{"formula": "monoclinic hafnium(IV) oxide", "sg": "P2_1/c", "case": "complex of an Y substitutional on Hf and interstitial Cu (Y_{Hf}–Cu_{i}), charge -2", "xc": "DFT-r2SCAN", "Bader partial charge q on one oxygen atom lying 1.6 Å from the defect center [e]": -1.28, "Bader partial charge q on one oxygen atom lying 1.9 Å from the defect center [e]": -1.37, "Bader charge of one O atom 2.3 Å from the defect center (lower value of the 2 types at that distance) [e]": -1.38, "Bader charge of one O atom 2.3 Å from the defect center (higher value of the 2 types at that distance) [e]": -1.32, "Bader partial charge q on one oxygen atom lying 2.6 Å from the defect center [e]": -1.30, "Bader partial charge q on one hafnium atom lying 2.6 Å from the defect center [e]": 2.58}
{"formula": "monoclinic gallium sesquioxide", "case": "complex of a Li substitutional on Ga and interstitial H (Li_{Ga}–H_{i}), charge -1, on the Ga site with 4 O at 1.84 to 1.87 Å", "xc": "DFT-r2SCAN", "Bader partial charge q on one oxygen atom lying 1.2 Å from the defect center [e]": -1.32, "Bader partial charge q on one oxygen atom lying 2.1 Å from the defect center [e]": -1.32, "avg. Bader charge (2 O sites, 2.5 Å from defect center) [e]": -1.32, "avg. Bader charge (2 O sites, 2.7 Å from defect center) [e]": -1.31, "avg. Bader charge (3 Ga sites, 2.9 Å from defect center) [e]": 2.00, "avg. Bader charge (2 Ga sites, 3.1 Å from defect center) [e]": 1.90}
{"formula": "amorphous Al2O3 with 7.2 OH per nm²", "case": "surface O atom (bonded to H and 2 Al; donating an H bond to O; 2.5 Å below the adsorbate-free surface's top heavy atom) beside the adsorbed product of the step O-H* + TiCl4 → O-TiCl3* + HCl, coverage 0.90 per nm²", "xc": "r2SCAN on r2SCAN+rVV10 geometries", "remark": "one small patch, and a learned potential made the glass; the surface is metastable, as it has a lower form; the product may have lower forms", "ground-state q_Bader(O) [e]": -1.57, "Bader charge of O with the core hole (hole charge included) [e]": -0.92}
{"formula": "rutile titanium(IV) oxide", "case": "complex of a Ga substitutional on Ti and a missing O atom (Ga_{Ti}–v_{O}), charge +1", "xc": "DFT-r2SCAN", "Bader partial charge q on one oxygen atom lying 5.1 Å from the defect center [e]": -1.17, "Bader partial charge q on one oxygen atom lying 6.2 Å from the defect center [e]": -1.16}
{"formula": "bare (110) face of In0.5Ga0.5As", "case": "O atom (bonded to H and O, and to Ga of the surface) of intact adsorbed H2O2, coverage 0.69 per nm²", "xc": "r2SCAN on r2SCAN+rVV10 geometries", "remark": "the alloy is an ordered stand-in; at best metastable, as a reacted form is lower", "ground-state q_Bader(O) [e]": -0.72}
{"formula": "adsorbate-free Mo(110)", "case": "O atom (bonded to P, and to 2 Mo of the surface) of intact adsorbed BuPO3H2, coverage 0.65 per nm²", "xc": "r2SCAN on r2SCAN+rVV10 geometries", "ground-state q_Bader(O) [e]": -1.51, "Bader charge of O with the core hole (hole charge included) [e]": -0.92, "Bader electron gain ΔN of the adsorbate in response to core ionization (overestimates the transferred charge)": 0.41}
{"formula": "α-cristobalite SiO2(101) with 4.9 Q³ silanols/nm²", "case": "surface O atom (bonded to H and Si, and to W of the adsorbate; donating an H bond to O; 0.1 Å below the adsorbate-free surface's top heavy atom) beside the adsorbed product of the step O-WCl4* + AlHMe2 → O-WHCl3* + AlMe2Cl (earlier: WCl5 binds at O-H and loses Cl as HCl), coverage 0.61 per nm²", "xc": "r2SCAN on r2SCAN+rVV10 geometries", "remark": "the product may have lower forms", "ground-state q_Bader(O) [e]": -1.47, "Bader charge of O with the core hole (hole charge included) [e]": -1.04}
{"formula": "monoclinic zirconium(IV) oxide", "case": "complex of a Cl substitutional on O and a missing Zr atom (Cl_{O}–v_{Zr}), charge -1, on the O site with 3 Zr at 2.05 to 2.16 Å", "xc": "DFT-r2SCAN", "Bader partial charge q on one oxygen atom lying 2.0 Å from the defect center [e]": -0.92, "avg. Bader charge (2 O sites, 2.6 Å from defect center) [e]": -1.25, "Bader partial charge q on one zirconium atom lying 2.7 Å from the defect center [e]": 2.60, "Bader partial charge q on one oxygen atom lying 2.8 Å from the defect center [e]": -1.28, "Bader partial charge q on one oxygen atom lying 3.1 Å from the defect center [e]": -1.31, "Bader partial charge q on one zirconium atom lying 3.2 Å from the defect center [e]": 2.61}
{"formula": "hydroxylated hexagonal La2O3(0001) (10.0 OH/nm²)", "case": "surface O atom (bonded to H and 2 La, and to Zn of the adsorbate; level with the adsorbate-free surface's top heavy atom; one of 3 alike) beside the adsorbed product of the step O-H* + ZnEt2 → O-ZnEt* + C2H6, coverage 0.83 per nm²", "xc": "r2SCAN on r2SCAN+rVV10 geometries", "remark": "one of several forms of this termination; the surface is metastable, as it has a lower form; the product may have lower forms", "ground-state q_Bader(O) [e]": -1.33, "initial-state O 1s CLS range over like atoms (max − min) [eV]": 0.27}
{"formula": "fluorinated wurtzite ZnO(10-10) with 11.9 F per nm²", "case": "surface O atom (bonded to 3 Zn; 2.7 Å below the adsorbate-free surface's top heavy atom) beside intact adsorbed SiMe3Cl, coverage 0.75 per nm²", "xc": "r2SCAN on r2SCAN+rVV10 geometries", "remark": "the surface is metastable, as it has a lower form; at best metastable, as a reacted form is lower; a bond of the surface opens", "ground-state q_Bader(O) [e]": -1.25, "Bader charge of O with the core hole (hole charge included) [e]": -0.77}
{"formula": "HfZrO4 (hafnium zirconate)", "sg": "Pc", "case": "complex of a Ta substitutional on Hf and a missing Zr atom (Ta_{Hf}–v_{Zr}), polar orthorhombic phase, Hf and Zr in alternate (001) planes, charge -1, atom: O with 1 O at 1.49 Å and 1 Hf at 2.12 Å, 1.7 Å from the defect", "xc": "DFT-r2SCAN", "O Bader charge q (ground state) [e]": -0.63, "change in O Bader charge relative to the perfect crystal [e]": 0.69}
{"formula": "bare (110) face of InP", "case": "O atom (bonded to C, and to In of the surface) of intact adsorbed HCOOH, coverage 0.68 per nm²", "xc": "r2SCAN on r2SCAN+rVV10 geometries", "remark": "less sure, as electrons probably drifted into a level that the hole pulls down", "Bader charge of O with the core hole (hole charge included) [e]": -0.73, "Bader electron gain ΔN of the adsorbate in response to core ionization (overestimates the transferred charge)": 0.32}
{"formula": "adsorbate-free Cu(111)", "case": "O atom (bonded to C; O-C 1.14 Å) of intact adsorbed Ni(CO)4, coverage 1.14 per nm²", "xc": "r2SCAN on r2SCAN+rVV10 geometries", "ground-state q_Bader(O) [e]": -1.11}
{"formula": "(111)-oriented bixbyite In2O3 with a bare surface", "case": "surface O atom (bonded to H and 3 In; 0.1 Å above the adsorbate-free surface's top heavy atom) beside reacted HBr (split into Br (on In) and H (on O)), coverage 0.56 per nm²", "xc": "r2SCAN on r2SCAN+rVV10 geometries", "remark": "other products may be lower", "ground-state q_Bader(O) [e]": -1.32, "Bader charge of O with the core hole (hole charge included) [e]": -0.85}
{"formula": "hexagonal germanium(IV) oxide", "case": "complex of a missing O atom and interstitial H (v_{O}–H_{i}), charge -1, atom: O with 2 Ge at 1.73 to 1.83 Å, 2.8 Å from the defect", "xc": "DFT-r2SCAN", "remark": "the vacancy's electrons may be shared out unevenly", "O Bader charge q (ground state) [e]": -1.26, "change in O Bader charge relative to the perfect crystal [e]": 0.00}
{"formula": "tetragonal SrTiO3", "sg": "I4/mcm", "case": "Au on Ti's site, charge -3", "xc": "DFT-r2SCAN", "avg. Bader charge (2 O sites, 2.0 Å from defect center) [e]": -1.15, "avg. Bader charge (2 O sites, 2.4 Å from defect center) [e]": -1.20, "avg. Bader charge (2 Sr sites, 2.9 Å from defect center) [e]": 1.57, "avg. Bader charge (2 O sites, 2.9 Å from defect center) [e]": -1.18, "avg. Bader charge (2 Ti sites, 3.3 Å from defect center) [e]": 2.27, "avg. Bader charge (2 O sites, 3.4 Å from defect center) [e]": -1.31}
{"formula": "a-Si2N2O terminated by NH2 (1.7 nm⁻²), OH (3.4 nm⁻²) and NH (3.4 nm⁻²)", "case": "O atom (in CH3O3S, which has no bond to the surface; bonded to S; accepting an H bond from N, accepting an H bond from O; one of 3 alike) of reacted MeSO3H (split into CH3O3S (with no bond to the surface) and H (on N)), coverage 0.85 per nm²", "xc": "r2SCAN on r2SCAN+rVV10 geometries", "remark": "one small patch, and a learned potential made the glass; the surface is metastable, as it has a lower form; other products may be lower", "ground-state q_Bader(O) [e]": -1.38, "Bader charge of O with the core hole (hole charge included) [e]": -0.77, "Bader electron gain ΔN of the adsorbate in response to core ionization (overestimates the transferred charge)": 0.11, "initial-state O 1s CLS range over like atoms (max − min) [eV]": 0.28}
{"formula": "bare (0001) β-Si3N4", "case": "O atom (in C4H10AlO; bonded to C and Al, and to Si of the surface) of the adsorbed product of the step AlMe2(OiPr) → AlMe(OiPr)* + Me*, coverage 0.67 per nm²", "xc": "r2SCAN on r2SCAN+rVV10 geometries", "remark": "the surface is metastable, as it has a lower form; the product may have lower forms", "ground-state q_Bader(O) [e]": -1.45, "Bader charge of O with the core hole (hole charge included) [e]": -0.86, "Bader electron gain ΔN of the adsorbate in response to core ionization (overestimates the transferred charge)": 0.18}
{"formula": "bare Ge(100), with buckled dimers (p(2×2))", "case": "O atom (bonded to C and Si, and to Ge of the surface) of intact adsorbed SiMe3(OMe), coverage 0.78 per nm²", "xc": "r2SCAN on r2SCAN+rVV10 geometries", "ground-state q_Bader(O) [e]": -1.37, "Bader charge of O with the core hole (hole charge included) [e]": -0.82, "Bader electron gain ΔN of the adsorbate in response to core ionization (overestimates the transferred charge)": 0.22}
{"formula": "bare cubic TaN(100), distorted", "case": "O atom (bonded to C, and to Ta of the surface; one of 2 alike) of intact adsorbed CO2, coverage 0.65 per nm²", "xc": "r2SCAN on r2SCAN+rVV10 geometries", "remark": "the thin slab distorts; the surface is metastable, as it has a lower form; a bond of the surface opens", "ground-state q_Bader(O) [e]": -1.12, "Bader charge of O with the core hole (hole charge included) [e]": -0.70, "Bader electron gain ΔN of the adsorbate in response to core ionization (overestimates the transferred charge)": 0.70}
{"formula": "ZrSiO4 (zirconium(IV) silicate)", "sg": "I4_1/amd", "case": "Y substitutional on Zr (Y_{Zr}), charge -1", "xc": "DFT-r2SCAN", "avg. Bader charge (4 O sites, 2.2 Å from defect center) [e]": -1.51, "avg. Bader charge (4 O sites, 2.4 Å from defect center) [e]": -1.51, "avg. Bader charge (2 Si sites, 3.0 Å from defect center) [e]": 3.19, "avg. Bader charge (4 Zr sites, 3.6 Å from defect center) [e]": 2.75, "Bader partial charge q on one silicon atom lying 3.7 Å from the defect center [e]": 3.18}
{"formula": "an extra O atom in amorphous Ta4N5", "case": "in one cell, at the most stable site, with nearby atoms Ta 2.13, Ta 2.15, Ta 2.25, Ta 2.33, N 2.44 Å away", "xc": "DFT-r2SCAN", "remark": "a most stable site has a host atom moved to another place, and a lower one may have been missed; a learned potential made the glass", "q_Bader(O) [e]": -1.28, "est. partial vol. of O [Å^3]": 2.5, "largest displacement magnitude among host atoms (on N) [Å]": 3.91}
{"formula": "NbSi2 (niobium disilicide)", "sg": "P6_222", "case": "O_{i} migration, at the highest saddle for diffusion within the (001) plane, O next to 2 Si and 2 Nb", "xc": "DFT-r2SCAN", "O Bader charge [e]": -1.59, "oxygen atomic volume V from Bader partitioning [Å^3]": 9.4}
{"formula": "bare NiSi(010), in the setting Pnma, whose b is the shortest axis", "case": "O atom (bonded to S, and to Si of the surface; one of 2 alike) of intact adsorbed SO2, coverage 0.89 per nm²", "xc": "r2SCAN on r2SCAN+rVV10 geometries", "remark": "the thin slab distorts; the surface is metastable, as it has a lower form", "ground-state q_Bader(O) [e]": -1.37, "Bader charge of O with the core hole (hole charge included) [e]": -0.85, "Bader electron gain ΔN of the adsorbate in response to core ionization (overestimates the transferred charge)": 0.58}